DFT results

normal spinel Mg2SnO4 (space group Fd-3m) | PBE+D3(BJ) | formation energy: -2.38 eV/atom
ScSnGeSbSe2S3 (space group P3m1) | rVV10 | formation energy: -0.80 eV/atom
NaLiNb2Br12 (space group Pc) | PBE+D3(BJ) | formation energy: -1.26 eV/atom
Si3Ge3N8 (space group Pm) | DFT-LDA (remark: doubtful: it includes the strain energy of another functional's geometry) | formation energy: -0.97 eV/atom
Ti8C2SeS (space group C222) | SCAN | formation energy: -0.57 eV/atom
BaSeS (space group Cc) | GGA-PBE | formation energy: -1.42 eV/atom
Ag2FeNi3O8 (space group R-3m) | GGA-PBEsol | formation energy: -0.76 eV/atom
beta-Mn2V2O7 (space group C2/m) | r²SCAN+rVV10 (remark: doubtful: it includes the strain energy of another functional's geometry) | formation energy: -2.46 eV/atom
EuGe2-type CaSi2 (space group P-3m1) | GGA-PBEsol (remark: doubtful: it includes the strain energy of another functional's geometry) | formation energy: -0.41 eV/atom; vs observed: CaSi2 (R-3m): formation enthalpy -151 kJ/mol
Cs2Pb2ICl3Br2 (space group Fmmm) | SevenNet-0 (machine-learned potential) | formation energy: -1.46 eV/atom
WMoIrCo2Cu3 (space group Pm) | DFT-LDA (remark: doubtful: it includes the strain energy of another functional's geometry) | formation energy: 0.12 eV/atom
PdNiGeSi (space group P21/m) | AM05 (remark: doubtful: it includes the strain energy of another functional's geometry) | formation energy: -0.52 eV/atom
YScTaNbO8 (space group P2) | GGA-PBEsol | formation energy: -3.25 eV/atom
Sn3Pb3Ge6Si8 (space group Pm) | GGA-PBE | formation energy: 0.22 eV/atom
Zn2NCl (space group R3m) | PET-OMAD-S+D3(BJ) (machine-learned potential) | formation energy: -0.34 eV/atom
NiCu (space group P-6m2) | GGA-PBEsol | formation energy: 0.03 eV/atom
Ti4Al3Si4Ge (space group C2) | GGA-PBEsol | formation energy: -0.48 eV/atom
Y2Sc5N7 (space group C2/m) | PET-MAD-S 1.6+D3(BJ) (machine-learned potential) | formation energy: -2.20 eV/atom
Al4As2PSb (space group Cm) | WC (remark: doubtful: it includes the strain energy of another functional's geometry) | formation energy: -0.38 eV/atom
ZrTiSe2Te2 (space group Pm), sheet, 1 layer | r²SCAN (remark: doubtful: it includes the strain energy of another functional's geometry) | formation energy: -1.15 eV/atom
HfZrNbGeO8 (space group P222) | MACE-MPA-0 (machine-learned potential) | formation energy: -2.93 eV/atom
HfZr2TiN4 (space group P4/mmm) | PW91 | formation energy: -1.96 eV/atom
Hf4Ni4PbSi3 (space group P-43m) | SevenNet-0 (machine-learned potential) | formation energy: -0.61 eV/atom
ZrRuSi (space group P-62m) | GGA-PBEsol (remark: doubtful: it includes the strain energy of another functional's geometry) | formation energy: -0.99 eV/atom